P2-NaCoO2, temperature: 300; r²SCAN+U; Λ50 (r2SCAN+U phonon BTE, 300 K): 44.7 nm